DFT-PBEsol run on Ga5P4Sb (Imm2), +1% biaxial strain in the (100) plane, other dimensions held finished: computed bandgap energy = 0.50 eV
TM run on MgCd2ZnO4 (R3m) finished: computed bandgap energy = 0.16 eV
evGW0@PBEsol run on POFCl2 (P21/c), at 8 GPa finished: computed bandgap energy = 8.90 eV
DD-r2SCANH run on In2AlGaS4 (Cm), +1% biaxial strain in the (010) plane finished: computed bandgap energy = 1.94 eV